First-principles data

| Formula | Space group | System | Theory | Work function φ [eV] |
|---|---|---|---|---|
| MoRh2Zn | P4/mmm | (110) surface, 7.9 Å film | LDA | 5.00 |
| rhombohedral SnAu2Mg4 | R-3m | (0001) facet, 7.7 Å slab | WC | 3.35 |